decomposition of surface-bound CH$_{3}$CH(CH$_{3}$)OH to surface-bound CH$_{3}$C(CH$_{3}$)OH and hydrogen adatom on Ru(0001); r²SCAN+rVV10//rev-vdW-DF2 (remark: not checked against measurements); reaction energy (each species adsorbed separately) -0.24 eV
amorphous SiO2 with 4.1 OH per nm², reaction O-H* + Ru(cymene)(chd) → O-Ru(cymene)(chd·H)* (Ru(cymene)(chd) = (1,3-cyclohexadiene)(p-cymene)ruthenium) at a full inhibitor layer of bis(dimethylamino)dimethylsilane (bound by SiMe2(NMe2)2 + H* → SiC4H12N* + C2H7N; 2.1 per nm²), 1.45 nm² cell; ωB97M-V//r²SCAN+rVV10 (remark: not checked against measurements; one patch of a glass that a learned potential made; the slab has a lower form); reaction energy (from the separated reactants to the adsorbed products) 0.17 eV
step from cyclo[C(CHCH$_{3}$)CHCHCHCH]* and O* (initial state) to cyclo[C(CHCH$_{2}$)CHCHCHCH]* and OH* (final state) on the Mo(110) facet; r²SCAN+rVV10//rev-vdW-DF2 (remark: not checked against measurements); reaction energy (each species adsorbed separately) 0.29 eV